Computed values

Calculations on Cu_Sc at the Al₃Sc(111)//Ti(0001) CSL interface (solute coverage 1 atom per 0.87 nm², 1:4 coincidence cell, 0° rotation, Ti strained -1.6% and -1.6%) with r²SCAN (remark: not checked against measurements; an idealized interface, with no sites tried inside the Ti; the conductor would break within itself first) yield an E_seg^FS, substitutional solute from bulk Al₃Sc to the Al₃Sc fracture surface (negative = bound) of -0.54 eV.